DFT results

We ran binary-encounter-Bethe (BEB) theory on Hartree-Fock orbitals with an ωB97M-V threshold on gaseous GeH2I (name: iodogermyl radical) (remark: not checked against measurements) and found that its total electron-impact ionization cross section at 10 eV is 0.239 Å², its total electron-impact ionization cross section at 12 eV is 1.16 Å², its total electron-impact ionization cross section at 15 eV is 3.02 Å², its total electron-impact ionization cross section at 20 eV is 5.54 Å², its total electron-impact ionization cross section at 30 eV is 8.38 Å² and its total electron-impact ionization cross section at 50 eV is 9.83 Å².

When an O atom (bonded to 1 Ga and 2 Zn; 3.18 Å from the defect) at an O vacancy holding one H (charge -1; as H on metal; the missing O was bonded to 1 Ga and 3 Zn; nearest metals Zn at 1.4 Å, Zn at 1.9 Å, Zn at 2.0 Å, Ga at 2.3 Å and Zn at 3.3 Å) in gallium zinc oxide (amorphous, 1 Ga per 5 Zn) is calculated with LAK on r2SCAN geometries (remark: such values missed their lab check; a learned potential made the glass; it may ionize in a larger cell; metals trap two of the electrons, and in HSE06 such forms are almost never as stable as charge +1), the quadrupole coupling C_Q of ¹⁷O is 5.24 MHz.

When the gas-phase dissociative electron attachment e⁻ + ZnMe(SiH3) → Zn(SiH3) + CH3⁻ is calculated with r2SCAN-D4//ωB97X-D3(BJ) (remark: not checked against measurements), the thermochemical threshold energy at 0 K is 2.95 eV.

We ran rev-vdW-DF2 on Al(CH3CH(CH2)CH3)2(EtCp) adsorbed on Al/Co-terminated CoAl(110) (remark: the program warned about an electronic state) and found that its shortest bond from adsorbate Al to surface Co is 2.45 Å, its shortest bond from adsorbate Al to surface Al is 2.63 Å, its shortest bond from adsorbate H to surface Co is 1.77 Å, its shortest bond from adsorbate C to surface Co is 2.05 Å, its shortest bond from adsorbate C to surface Al is 2.21 Å and its longest Al-C bond length within the adsorbate is 2.20 Å.